Computed values

Crystal & Symmetry & Case & Method & Remark & ΔH relative to I4/mmm [meV/atom] \\
\hline
HgI & P63mc & at 0.5 GPa & DFT (LDA) & doubtful: it includes the strain energy of another functional's geometry & 302.1 \\
TiCo2Mo & No. 123 & at 10 GPa & RPA@r2SCAN & - & 4.81 \\
BaPd2As2 & C2/m & at 3 GPa & PET-OMat-S (machine-learned potential) & - & -32.72 \\